When interstitial fluorine diffusion in MnP-type NiSi (Pnma) (path: the lowest for long-range travel along one line) is calculated with RPBE (remark: a rival form or path lies close; not checked against measurements), the activation volume for migration (positive when the barrier increases with pressure) is -2.4 Å³, the dE_m/dε for in-plane biaxial strain, (001) plane (ε > 0 in tension) is 14 meV/% and the strain coefficient of the migration energy under uniaxial tension along [100] is 18 meV/%.
We ran RPBE on interstitial carbon diffusion in bcc Ta (path: the lowest for long-range travel) (remark: the same calculation in PBEsol missed its lab check) and found that its activation volume for migration (positive when the barrier increases with pressure) is 1.2 Å³, its strain derivative of the migration barrier for biaxial strain in the (110) plane (tensile positive), minimum over orientations is -38 meV/%, its biaxial strain sensitivity of the activation energy for migration, (110) plane, tension positive, signed maximum over orientations is 34 meV/%, its lowest (signed) strain coefficient of the migration energy among orientations, under uniaxial tension along [100] is -36 meV/% and its highest change in migration barrier per unit tensile strain over all orientations, uniaxial stress along [100] is 62 meV/%.
When interstitial zinc diffusion in baddeleyite (ZrO2) (path: the lowest for long-range travel within one plane, charge +2) is calculated with r2SCAN (remark: a rival form or path lies close; not checked against measurements), the activation volume for migration (positive when the barrier increases with pressure) is 6.3 Å³, the dE_m/dε for in-plane biaxial strain, (001) plane (ε > 0 in tension) is -114 meV/% and the strain coefficient of the migration energy under uniaxial tension along [100] is 12 meV/%.
We ran PBEsol on interstitial tin diffusion in monoclinic HfO2 (path: the lowest for long-range travel within one plane, charge +4) (remark: a rival form or path lies close; not checked against measurements) and found that its activation volume for migration (positive when the barrier increases with pressure) is 8.7 Å³, its dE_m/dε for in-plane biaxial strain, (001) plane (ε > 0 in tension) is -93 meV/% and its strain coefficient of the migration energy under uniaxial tension along [100] is -78 meV/%.
When V(C)-mediated Sn(C) diffusion in cubic diamond (C) (path: the lowest for long-range travel, charge -2) is calculated with PBEsol (remark: depends on the cell's size; the same calculation in r2SCAN missed its lab check), the activation volume for migration (positive when the barrier increases with pressure) is 5.8 Å³, the strain derivative of the migration barrier for biaxial strain in the (001) plane (tensile positive), minimum over orientations is -478 meV/%, the biaxial strain sensitivity of the activation energy for migration, (001) plane, tension positive, signed maximum over orientations is 104 meV/%, the lowest (signed) strain coefficient of the migration energy among orientations, under uniaxial tension along [110] is -236 meV/% and the highest change in migration barrier per unit tensile strain over all orientations, uniaxial stress along [110] is 330 meV/%.
We ran RPBE on W migration by the vacancy mechanism in Rh (Fm-3m) (path: the lowest for long-range travel, on Rh's site, paired with a vacancy of Rh) (remark: a rival form or path lies close; the same calculation in PBEsol missed its lab check) and found that its activation volume for migration (positive when the barrier increases with pressure) is 2.2 Å³, its strain derivative of the migration barrier for biaxial strain in the (111) plane (tensile positive), minimum over orientations is -60 meV/%, its biaxial strain sensitivity of the activation energy for migration, (111) plane, tension positive, signed maximum over orientations is -35 meV/%, its lowest (signed) strain coefficient of the migration energy among orientations, under uniaxial tension along [100] is -108 meV/% and its highest change in migration barrier per unit tensile strain over all orientations, uniaxial stress along [100] is 35 meV/%.
We ran r2SCAN on V(Zn)-mediated In(Zn) diffusion in wurtzite ZnO (P63mc) (path: the lowest for long-range travel within one plane, charge -1) (remark: a rival form or path lies close; not checked against measurements) and found that its activation volume for migration (positive when the barrier increases with pressure) is 2.2 Å³, its dE_m/dε for in-plane biaxial strain, (001) plane (ε > 0 in tension) is 45 meV/%, its lowest (signed) strain coefficient of the migration energy among orientations, under uniaxial tension along [100] is 8 meV/% and its highest change in migration barrier per unit tensile strain over all orientations, uniaxial stress along [100] is 14 meV/%.
When O migration by the interstitial mechanism in wurtzite GaN (P63mc) (path: the lowest for long-range travel within one plane, charge 0) is calculated with PBEsol (remark: a rival form or path lies close; not checked against measurements), the activation volume for migration (positive when the barrier increases with pressure) is -0.2 Å³, the dE_m/dε for in-plane biaxial strain, (001) plane (ε > 0 in tension) is -128 meV/%, the lowest (signed) strain coefficient of the migration energy among orientations, under uniaxial tension along [100] is -58 meV/% and the highest change in migration barrier per unit tensile strain over all orientations, uniaxial stress along [100] is -13 meV/%.
We ran r2SCAN on B migration by the interstitial mechanism in 4H-SiC (P63mc) (path: the lowest for long-range travel within one plane, charge +3) (remark: a rival form or path lies close; not checked against measurements) and found that its activation volume for migration (positive when the barrier increases with pressure) is 3.9 Å³, its dE_m/dε for in-plane biaxial strain, (001) plane (ε > 0 in tension) is -62 meV/%, its lowest (signed) strain coefficient of the migration energy among orientations, under uniaxial tension along [100] is -54 meV/% and its highest change in migration barrier per unit tensile strain over all orientations, uniaxial stress along [100] is 33 meV/%.
We ran PBEsol on V(Mo)-mediated Cr(Mo) diffusion in body-centered cubic Mo (path: the lowest for long-range travel) (remark: a rival form or path lies close; this method missed its lab check) and found that its activation volume for migration (positive when the barrier increases with pressure) is 0.0 Å³, its strain derivative of the migration barrier for biaxial strain in the (110) plane (tensile positive), minimum over orientations is -47 meV/%, its biaxial strain sensitivity of the activation energy for migration, (110) plane, tension positive, signed maximum over orientations is 46 meV/%, its lowest (signed) strain coefficient of the migration energy among orientations, under uniaxial tension along [100] is -1 meV/% and its highest change in migration barrier per unit tensile strain over all orientations, uniaxial stress along [100] is 0 meV/%.
When O migration by the interstitial mechanism in zinc-blende AlAs (F-43m) (path: the lowest for long-range travel, charge -2) is calculated with HSE06 (remark: a rival form or path lies close; not checked against measurements), the activation volume for migration (positive when the barrier increases with pressure) is -4.8 Å³, the strain derivative of the migration barrier for biaxial strain in the (001) plane (tensile positive), minimum over orientations is 12 meV/%, the biaxial strain sensitivity of the activation energy for migration, (001) plane, tension positive, signed maximum over orientations is 48 meV/%, the lowest (signed) strain coefficient of the migration energy among orientations, under uniaxial tension along [110] is -63 meV/% and the highest change in migration barrier per unit tensile strain over all orientations, uniaxial stress along [110] is 75 meV/%.
We ran RPBE on V(Ti)-mediated W(Ti) diffusion in rock-salt TiN (path: the lowest for long-range travel) (remark: a rival form or path lies close; not checked against measurements) and found that its activation volume for migration (positive when the barrier increases with pressure) is 8.8 Å³, its strain derivative of the migration barrier for biaxial strain in the (001) plane (tensile positive), minimum over orientations is -358 meV/%, its biaxial strain sensitivity of the activation energy for migration, (001) plane, tension positive, signed maximum over orientations is -153 meV/%, its lowest (signed) strain coefficient of the migration energy among orientations, under uniaxial tension along [100] is -146 meV/% and its highest change in migration barrier per unit tensile strain over all orientations, uniaxial stress along [100] is 21 meV/%.
We ran HSE06 on interstitial zinc diffusion in zinc-blende GaAs (path: the lowest for long-range travel, charge +2) (remark: the same calculation in r2SCAN missed its lab check) and found that its activation volume for migration (positive when the barrier increases with pressure) is -0.1 Å³, its dE_m/dε for in-plane biaxial strain, (001) plane (ε > 0 in tension) is 1 meV/%, its lowest (signed) strain coefficient of the migration energy among orientations, under uniaxial tension along [110] is -5 meV/% and its highest change in migration barrier per unit tensile strain over all orientations, uniaxial stress along [110] is 6 meV/%.
We ran PBEsol on V(Al)-mediated Sn(Al) diffusion in 2H-AlN (path: the lowest for long-range travel within one plane, charge -2) (remark: a rival form or path lies close; not checked against measurements) and found that its activation volume for migration (positive when the barrier increases with pressure) is -0.3 Å³, its dE_m/dε for in-plane biaxial strain, (001) plane (ε > 0 in tension) is 20 meV/%, its lowest (signed) strain coefficient of the migration energy among orientations, under uniaxial tension along [100] is -25 meV/% and its highest change in migration barrier per unit tensile strain over all orientations, uniaxial stress along [100] is 28 meV/%.
When V(In)-mediated Al(In) diffusion in zinc-blende InP (path: the lowest for long-range travel, charge -3) is calculated with PBEsol (remark: the same calculation in r2SCAN missed its lab check), the activation volume for migration (positive when the barrier increases with pressure) is -2.0 Å³, the strain derivative of the migration barrier for biaxial strain in the (001) plane (tensile positive), minimum over orientations is -41 meV/%, the biaxial strain sensitivity of the activation energy for migration, (001) plane, tension positive, signed maximum over orientations is 104 meV/%, the lowest (signed) strain coefficient of the migration energy among orientations, under uniaxial tension along [110] is -21 meV/% and the highest change in migration barrier per unit tensile strain over all orientations, uniaxial stress along [110] is 61 meV/%.
We ran PBEsol on Pt migration by the vacancy mechanism in fluorite-type CoSi2 (Fm-3m) (path: the lowest for long-range travel, on Co's site, paired with a vacancy of Co) (remark: a rival form or path lies close; not checked against measurements) and found that its activation volume for migration (positive when the barrier increases with pressure) is 6.2 Å³, its strain derivative of the migration barrier for biaxial strain in the (001) plane (tensile positive), minimum over orientations is -105 meV/%, its biaxial strain sensitivity of the activation energy for migration, (001) plane, tension positive, signed maximum over orientations is 13 meV/%, its lowest (signed) strain coefficient of the migration energy among orientations, under uniaxial tension along [100] is -63 meV/% and its highest change in migration barrier per unit tensile strain over all orientations, uniaxial stress along [100] is 11 meV/%.
When interstitial boron diffusion in fcc Cu (path: the lowest for long-range travel) is calculated with RPBE (remark: the same calculation in PBEsol missed its lab check), the activation volume for migration (positive when the barrier increases with pressure) is 1.9 Å³, the strain derivative of the migration barrier for biaxial strain in the (111) plane (tensile positive), minimum over orientations is -111 meV/%, the biaxial strain sensitivity of the activation energy for migration, (111) plane, tension positive, signed maximum over orientations is 73 meV/%, the lowest (signed) strain coefficient of the migration energy among orientations, under uniaxial tension along [100] is -23 meV/% and the highest change in migration barrier per unit tensile strain over all orientations, uniaxial stress along [100] is 37 meV/%.
We ran PBEsol on interstitial iron diffusion in bixbyite In2O3 (Ia-3) (path: the lowest for long-range travel, charge +2) (remark: a rival form or path lies close; not checked against measurements) and found that its activation volume for migration (positive when the barrier increases with pressure) is 4.6 Å³.
We ran RPBE on V(W)-mediated In(W) diffusion in bcc W (path: the lowest for long-range travel) (remark: the same calculation in PBEsol missed its lab check) and found that its activation volume for migration (positive when the barrier increases with pressure) is 1.0 Å³, its strain derivative of the migration barrier for biaxial strain in the (110) plane (tensile positive), minimum over orientations is -89 meV/%, its biaxial strain sensitivity of the activation energy for migration, (110) plane, tension positive, signed maximum over orientations is 65 meV/%, its lowest (signed) strain coefficient of the migration energy among orientations, under uniaxial tension along [100] is -14 meV/% and its highest change in migration barrier per unit tensile strain over all orientations, uniaxial stress along [100] is 4 meV/%.
We ran r2SCAN on interstitial tungsten diffusion in θ-Al2O3 (C2/m) (path: the lowest for long-range travel along one line, charge +2) (remark: a rival form or path lies close; not checked against measurements) and found that its activation volume for migration (positive when the barrier increases with pressure) is -2.3 Å³.
When V(Ir)-mediated Zn(Ir) diffusion in fcc Ir (Fm-3m) (path: the lowest for long-range travel) is calculated with PBEsol (remark: this method missed its lab check), the activation volume for migration (positive when the barrier increases with pressure) is 2.1 Å³, the strain derivative of the migration barrier for biaxial strain in the (111) plane (tensile positive), minimum over orientations is -132 meV/%, the biaxial strain sensitivity of the activation energy for migration, (111) plane, tension positive, signed maximum over orientations is -48 meV/%, the lowest (signed) strain coefficient of the migration energy among orientations, under uniaxial tension along [100] is -148 meV/% and the highest change in migration barrier per unit tensile strain over all orientations, uniaxial stress along [100] is 42 meV/%.
When V(Ge)-mediated Te(Ge) diffusion in diamond-cubic Ge (path: the lowest for long-range travel, charge -2) is calculated with r2SCAN (remark: this method missed its lab check), the activation volume for migration (positive when the barrier increases with pressure) is -0.3 Å³, the strain derivative of the migration barrier for biaxial strain in the (001) plane (tensile positive), minimum over orientations is -4 meV/%, the biaxial strain sensitivity of the activation energy for migration, (001) plane, tension positive, signed maximum over orientations is 11 meV/%, the lowest (signed) strain coefficient of the migration energy among orientations, under uniaxial tension along [110] is -29 meV/% and the highest change in migration barrier per unit tensile strain over all orientations, uniaxial stress along [110] is 27 meV/%.
We ran PBEsol on interstitial nitrogen diffusion in HfZrO4 (Pc) (an ordered alloy, path: the lowest for long-range travel along one line, charge +3) (remark: a rival form or path lies close; not checked against measurements) and found that its activation volume for migration (positive when the barrier increases with pressure) is 0.3 Å³, its dE_m/dε for in-plane biaxial strain, (001) plane (ε > 0 in tension) is 24 meV/% and its strain coefficient of the migration energy under uniaxial tension along [100] is -76 meV/%.
We ran PBEsol on interstitial gold diffusion in quartz (SiO2) (P3221) (path: the lowest for long-range travel along one line, charge +1) (remark: a rival form or path lies close; not checked against measurements) and found that its activation volume for migration (positive when the barrier increases with pressure) is 6.1 Å³, its dE_m/dε for in-plane biaxial strain, (001) plane (ε > 0 in tension) is -25 meV/%, its lowest (signed) strain coefficient of the migration energy among orientations, under uniaxial tension along [100] is -46 meV/% and its highest change in migration barrier per unit tensile strain over all orientations, uniaxial stress along [100] is 23 meV/%.
When titanium diffusion via vacancies in alpha-Ti (P63/mmc) (path: a nearest-neighbour hop in the basal plane) is calculated with PBEsol (remark: this method missed its lab check), the activation volume for migration (positive when the barrier increases with pressure) is -1.8 Å³, the dE_m/dε for in-plane biaxial strain, (001) plane (ε > 0 in tension) is 16 meV/%, the lowest (signed) strain coefficient of the migration energy among orientations, under uniaxial tension along [100] is -52 meV/% and the highest change in migration barrier per unit tensile strain over all orientations, uniaxial stress along [100] is 77 meV/%.
When interstitial helium diffusion in C54-TiSi2 (path: the lowest for long-range travel) is calculated with r2SCAN (remark: a rival form or path lies close; not checked against measurements), the activation volume for migration (positive when the barrier increases with pressure) is 1.4 Å³, the dE_m/dε for in-plane biaxial strain, (001) plane (ε > 0 in tension) is -31 meV/% and the strain coefficient of the migration energy under uniaxial tension along [100] is -30 meV/%.
We ran RPBE on V(Ru)-mediated Cu(Ru) diffusion in hexagonal close-packed Ru (path: the lowest for long-range travel) (remark: the same calculation in PBEsol missed its lab check) and found that its activation volume for migration (positive when the barrier increases with pressure) is 1.8 Å³, its dE_m/dε for in-plane biaxial strain, (001) plane (ε > 0 in tension) is -49 meV/%, its lowest (signed) strain coefficient of the migration energy among orientations, under uniaxial tension along [100] is -43 meV/% and its highest change in migration barrier per unit tensile strain over all orientations, uniaxial stress along [100] is 30 meV/%.
When V(Au)-mediated Pt(Au) diffusion in face-centered cubic Au (path: the lowest for long-range travel) is calculated with PBEsol (remark: a rival form or path lies close; this method missed its lab check), the activation volume for migration (positive when the barrier increases with pressure) is 2.9 Å³, the strain derivative of the migration barrier for biaxial strain in the (111) plane (tensile positive), minimum over orientations is -29 meV/%, the biaxial strain sensitivity of the activation energy for migration, (111) plane, tension positive, signed maximum over orientations is -11 meV/%, the lowest (signed) strain coefficient of the migration energy among orientations, under uniaxial tension along [100] is -66 meV/% and the highest change in migration barrier per unit tensile strain over all orientations, uniaxial stress along [100] is 30 meV/%.
We ran PBEsol on V(Ga)-mediated Sc(Ga) diffusion in monoclinic Ga2O3 (path: the lowest for long-range travel along one line, charge -3) (remark: depends on the cell's size; a rival form or path lies close; not checked against measurements) and found that its activation volume for migration (positive when the barrier increases with pressure) is 3.8 Å³, its dE_m/dε for in-plane biaxial strain, (001) plane (ε > 0 in tension) is 70 meV/% and its strain coefficient of the migration energy under uniaxial tension along [100] is 84 meV/%.
When V(Al)-mediated Ta(Al) diffusion in face-centered cubic Al (path: the lowest for long-range travel) is calculated with r2SCAN (remark: the same calculation in PBEsol missed its lab check), the activation volume for migration (positive when the barrier increases with pressure) is -0.3 Å³, the strain derivative of the migration barrier for biaxial strain in the (111) plane (tensile positive), minimum over orientations is -16 meV/%, the biaxial strain sensitivity of the activation energy for migration, (111) plane, tension positive, signed maximum over orientations is 20 meV/%, the lowest (signed) strain coefficient of the migration energy among orientations, under uniaxial tension along [100] is -92 meV/% and the highest change in migration barrier per unit tensile strain over all orientations, uniaxial stress along [100] is 47 meV/%.
We ran r2SCAN on interstitial sulfur diffusion in InGaZnO4 (P2/m) (with its cations ordered, path: the lowest for long-range travel along one line, charge +2) (remark: a rival form or path lies close; not checked against measurements) and found that its activation volume for migration (positive when the barrier increases with pressure) is 2.7 Å³, its dE_m/dε for in-plane biaxial strain, (001) plane (ε > 0 in tension) is 96 meV/% and its strain coefficient of the migration energy under uniaxial tension along [100] is 42 meV/%.
When Cu migration by the interstitial mechanism in cubic Sc2O3 (Ia-3) (path: the lowest for long-range travel, charge +1) is calculated with PBEsol (remark: a rival form or path lies close; not checked against measurements), the activation volume for migration (positive when the barrier increases with pressure) is 0.5 Å³, the strain derivative of the migration barrier for biaxial strain in the (001) plane (tensile positive), minimum over orientations is -28 meV/%, the biaxial strain sensitivity of the activation energy for migration, (001) plane, tension positive, signed maximum over orientations is 16 meV/%, the lowest (signed) strain coefficient of the migration energy among orientations, under uniaxial tension along [110] is -44 meV/% and the highest change in migration barrier per unit tensile strain over all orientations, uniaxial stress along [110] is 44 meV/%.